Simulation summary

Crystal, Space group, Theory, Result
CsAgHg2Cl6, C2/c, r2SCAN+rVV10, d_NN(Hg–Cl) 2.36 Å; d_NN(Ag–Cl) 2.45 Å; d_NN(Cs–Cl) 3.38 Å
chromic fluoride (CrF3), C2/m, r2SCAN+U+rVV10, d_NN(Cr–F) 1.92 Å
IrNi3Sr2Ge4, P-4m2, r2SCAN, d_NN(Ni–Ge) 2.42 Å; d_NN(Ir–Ge) 2.47 Å; d_NN(Sr–Ni) 3.18 Å
PtPd2Hf, I4/mmm, r2SCAN, d_NN(Hf–Pt) 2.81 Å; nearest-neighbour Pd–Pd distance 2.81 Å
La3SbSe2, P-3m1, r2SCAN+rVV10, d_NN(La–Se) 3.07 Å; d_NN(La–Sb) 3.19 Å
Pd6VY, P4/mmm, r2SCAN, nearest-neighbour Pd–Pd distance 2.72 Å; d_NN(V–Pd) 2.72 Å; d_NN(Y–Pd) 2.82 Å
K3Na2AlF9, P-3m1, r2SCAN, d_NN(Al–F) 1.81 Å; d_NN(Na–F) 2.18 Å; d_NN(K–F) 2.86 Å
Na2UHf2Se6, C2/m, r2SCAN+rVV10, d_NN(Hf–Se) 2.70 Å; d_NN(U–Se) 2.88 Å; d_NN(Na–Se) 2.90 Å
Pd6ZrSc5, Immm, r2SCAN, d_NN(Zr–Pd) 2.83 Å; d_NN(Sc–Pd) 2.85 Å
InAgCa3, Cmcm, r2SCAN, d_NN(Ca–In) 3.21 Å; d_NN(Ca–Ag) 3.23 Å
US2Cl2, C2/m, r2SCAN+rVV10, nearest-neighbour S–S distance 2.06 Å; d_NN(U–Cl) 2.71 Å
PdCo6Y12, Im-3, r2SCAN, nearest-neighbour Co–Co distance 2.16 Å; d_NN(Y–Co) 2.69 Å; d_NN(Y–Pd) 3.43 Å